Computed values

Task: estimate the vdW-DF3-opt2 result for Al5P2As2Sb [R3m].
Answer: formation enthalpy -0.46 eV/atom

Task: estimate the r²SCAN result for Cu2 Ni1 Pt1 [#123].
Answer: mean atomic volume 12.3 Å³/atom